First-principles data

Task: estimate the rev-vdW-DF2//r2SCAN+rVV10 result for the ligand transfer O* + Hacac → O-H* + acac*, which hands acac to a top Zn atom (originally bonded to 3 O) on clean (101̄0)-oriented slab of wurtzite ZnO (simulation cell with a 1.34 nm² cross-section parallel to the surface) (remark: not checked against measurements).
Answer: energy of adsorption before the reaction step (negative if bound) -1.24 eV, reaction energy relative to the separated reactants -1.66 eV and reaction energy (from the separated reactants to the product, in the surface's lowest form found) -2.06 eV

Task: estimate the DFT-HSE06 result for an O vacancy near the interface in HfO₂/SiO₂/Si(110) (1.6 Å into the amorphous SiO2 from interface 2, the first interface of SiO2 with HfO2, at a site bonded to 2 Si) (remark: one site in one model; one charge is only metastable; not converged with the cell's size; this method missed its lab check; includes rebonding).
Answer: offset ΔQ of the potential energy minima in the configuration coordinate diagram, +1/0 13.5 amu^½ Å

Q: What does DFT-r2SCAN give for phosphorus substituting for hafnium (P_Hf) in tetragonal HfO₂ (remark: this charge state isn't settled)?
A: The distance between P and its nearest neighbor O in the +1 charge state is 1.57 Å, the P displacement from the ideal lattice site, charge state +1 is 0.00 Å, the distance between P and its nearest neighbor O in the -1 charge state is 1.63 Å, the P displacement from the ideal lattice site, charge state -1 is 0.69 Å, the distance between P and its nearest neighbor O in the -3 charge state is 1.74 Å and the P displacement from the ideal lattice site, charge state -3 is 1.03 Å.

Task: estimate the harmonic transition-state theory on RPBE//rev-vdW-DF2 result for the Ru(101̄1) surface step *Ru(acac)2 + *H → *Ru(acac) + *Hacac (Hacac: acetylacetone (enol), acac: acetylacetonate) (remark: close to its periodic image, so may depend on the cell's size; only an estimate, as no saddle converged).
Answer: lg(k_rev/s⁻¹) at 300 °C, site-normalised, unit coverages 0.7

Task: estimate the r2SCAN+rVV10 result for the etch step XeF2(g) → 2 F (each on 1 Si) + Xe (near the surface, with no covalent bond to it) (XeF2 breaking its Xe-F bond) on bare Si(100), with buckled dimers (p(2×2)) (1.18 nm² cell) (remark: its k-points omit Γ, so the gap may be too wide).
Answer: highest occupied level of the slab relative to the vacuum level before reaction -5.35 eV and energy of the lowest unoccupied state of the initial slab, referenced to vacuum -4.90 eV

Q: What does ωB97X-D3(BJ) give for gaseous NFBr2⁻ (doublet, much stretched, anion of: dibromofluoroamine)?
A: The ω_harm (mode 1 of 6, numbered by increasing wavenumber) is 62 1/cm, the ω_harm (mode 2 of 6, numbered by increasing wavenumber) is 83 1/cm, the ω_harm (mode 3 of 6, numbered by increasing wavenumber) is 181 1/cm, the ω_harm (mode 4 of 6, numbered by increasing wavenumber) is 333 1/cm, the ω_harm (mode 5 of 6, numbered by increasing wavenumber) is 643 1/cm and the ω_harm (mode 6 of 6, numbered by increasing wavenumber) is 936 1/cm.

Q: What does PBEsol + Landauer transport give for O at the Σ7 (321)[-111] symmetric tilt grain boundary in bcc Mo (interstitial, 1.08 solute atoms per nm²) (remark: the same calculation in r2SCAN missed its lab check on pure metals' clean boundaries; may not be converged)?
A: The increase in resistance-area product over the clean boundary is 0.038 fΩ m², the resistance–area product (RA) is 0.776 fΩ m², the average electron reflection coefficient is 48.9 % and the area-normalized Landauer conductance is 0.6298 ×10¹⁵ S/m².

Q: What does r2SCAN+rVV10 give for one NH3 molecule in amorphous Si₄₄N₆₂H₂₆ (a model of SiN:H at 20 at.% H concentration) (bottleneck of one cell, ring = 6 Si + 6 N, d(bottleneck center–nearest atom) = 2.03 Å in the unperturbed host, guest–host d_min = 1.49 Å for H···N) (remark: the glass is a bond-switching model; for the intact gas, which may also react with the glass; a lower path may be missing)?
A: The length of the jump through the saddle point is 3.0 Å, the maximum net displacement of a glass atom in the jump over the barrier is 0.9 Å, the activation energy for that single hop out of the shallower well (coarser computational settings) is 0.80 eV and the Em of that single hop from its lower-energy site (coarser settings) is 2.59 eV.

Q: What does DFT-HSE06 give for Cl_i in an m-ZrO₂(010) stack between TiN(001) electrodes with 5.5 O/nm² in excess (2.3 Å from the terminating plane of the electrode at interface 1, density per area 9.2×10¹³ cm⁻²) (remark: one site in one model)?
A: The defect-to-electrode electron transfer (Bader charge analysis) is -0.54 and the net Bader charge of the Cl atom is -0.66 e.

Task: estimate the r2SCAN+rVV10 + SOC result for substitutional defect Si_Mo in an unsupported MoSi₂N₄ sheet one monolayer thick (remark: its spin or shape changed in this method; such values missed their lab check).
Answer: E(+/0) - E_VBM -0.10 eV, E_CBM - E(+/0) 2.00 eV, vacuum-referenced (+1/0) charge transition level -5.58 eV, E(0/−) - E_VBM 0.77 eV, E_CBM - E(0/−) 1.13 eV and vacuum-referenced (0/-1) charge transition level -4.70 eV

Task: estimate the scalar-relativistic LDA result for an isolated N⁰–Ba⁰ atom pair (lowest-energy state found, zero impact parameter, as a function of c.m. collision energy) (remark: not checked against measurements).
Answer: minimum approach distance at an energy of 1000 eV 0.4586 Å and minimum approach distance at an energy of 3000 eV 0.2958 Å

Q: What does ωB97M-V//ωB97X-D3(BJ) give for gaseous GeCl2(NEtMe) (name: dichloro(ethylmethylamido)germanium) (remark: not checked against measurements; the ion is at best metastable)?
A: The adiabatic ionisation potential (AIP) is 7.29 eV.